DFT results

| compound | space group | case | method | remark | result |
|---|---|---|---|---|---|
| Mg2Ag3PdAl4 | P1 | - | DFT (r2SCAN) | - | a-axis length 5.290 Å; b-axis length 5.307 Å; lattice parameter c 6.947 Å; mass per unit volume 5.723 g/cc; average nearest-neighbor distance 2.652 Å; d$_{min}$(Pd–first shell) 2.511 Å |
| SrAuSn$_{3}$ intermetallic | I4mm | - | SCAN | - | density of states N(E) averaged over approximately E$_{F}$ ± 0.2 eV 0.262 states/eV per atom |
| ordered Mg$_{0.25}$Zn$_{0.75}$Se | Cc | - | PET-OMAD-S (machine-learned potential) | - | transverse sound velocity v$_{t}$ of the polycrystalline aggregate 2.161 km/s; θ$_{D}$ from the mean sound velocity 252.5 K |
| LaNi4Pb | Cmmm | on the lattice of LaNi4Ge | DFT (r2SCAN) | - | density of states N(E) averaged over approximately E$_{F}$ ± 0.2 eV 0.561 states/eV per atom |
| Hf$_{5}$Ir$_{4}$Pd intermetallic | P4/mmm | - | optPBE-vdW | - | atomic volume 17.8 Å³/atom |
| Ba$_{2}$Pb$_{2}$Sb$_{2}$O | I4/mmm | - | revTPSS | doubtful: it includes the strain energy of another functional's geometry | E$_{f}$ -1.00 eV atom⁻¹ |
| V$_{11}$Co intermetallic | Immm | -1.2% strain applied along the [001] axis | PBEsol+DMFT | - | highest long-lived on-site d-electron moment in the paramagnetic (PM) phase 0.248 μB; max. instantaneous d moment 1.904 μB; m*/m$_{band}$ 1.305 |
| magnesium zinc carbide (MgZnC) | P$\bar{4}$3m | - | DFT-PBEsol | - | strong-absorption onset (α = 10 μm⁻¹) 2.262 eV; optical reflectance for 589 nm light 32.75 %; refractive index at 589 nm 3.631; absorption index k at 589 nm 0.390; refractive index at 193 nm 2.101; absorption index k at 193 nm 2.855 |
| Nb$_{4}$Mo$_{2}$Co$_{7}$ intermetallic | R3m | (0001) in-plane biaxial strain of +1.2% | DFT-PBEsol | - | a-axis length 4.824 Å; lattice parameter c 25.29 Å; mass per unit volume 9.543 g/cc; average nearest-neighbor distance 2.473 Å; d$_{min}$(Nb–first shell) 2.536 Å; distance from niobium to the furthest atom in its first coordination sphere 3.068 Å |
| Li$_{5}$HF$_{4}$ | R$\bar{3}$m | - | SG4 | without LO-TO splitting | maximum zone-center phonon frequency (no LO-TO splitting) 1083 1/cm |
| Ca5P8 | C2/m | +2% biaxial strain in the (001) plane | DFT-PBEsol | - | atomic volume 22.4 Å³/atom |
| iron cobalt silicide (FeCo$_{3}$Si$_{2}$) | C2/m | at 7.5 GPa | DFT-PBEsol | - | calculated band gap 0.00 eV |
| TiCo intermetallic | Pm$\bar{3}$m | -1.2% strain applied along the [111] axis | BEEF-vdW | - | orbital magnetic moment of the most magnetic element 0.037 μB; E$_{strained}$ − E$_{unstrained}$ 1.256 meV atom⁻¹; stress along the uniaxial loading direction (positive for tension) -2.265 GPa |
| YIn2Ga6 | P6/mmm | - | TM | doubtful: it includes the strain energy of another functional's geometry | E$_{f}$ -0.17 eV atom⁻¹ |
| sodium tin chloride (NaSnCl$_{3}$) | Pm | - | DFT (r2SCAN) | - | atomic volume 32.6 Å³/atom |
| B19 WIr | Pmma | +2.4% uniaxial strain along [001] | hybrid DFT (HSE06) | - | calculated band gap 0.00 eV |